First-principles data

We ran HSE06 hybrid DFT on Ba<sub>2</sub>Zr<sub>7</sub>O<sub>16</sub> (R-3, no. 148) and found that its magnetization M is 0.0 μB/atom.
When Mg<sub>2</sub>HgZn<sub>2</sub>Se<sub>5</sub> (I-4m2, no. 119) is calculated with r2SCAN meta-GGA, the lattice thermal conductivity along the most conductive direction at 300 K (BTE, r2SCAN) is 3.20 W/mK.